{"formula": "InS (indium sulfide)", "sg": "P6₃/mmc, No. 194", "xc": "r2SCAN+rVV10 with independent particles and HSE06's gap", "polarization anisotropy of the absorption onset [eV]": 1.36, "IPA optical dielectric constant": 6.53, "theoretical maximum solar cell efficiency for a film 500 nm thick [%]": 24.5, "α at λ = 589 nm [per μm]": 2.13}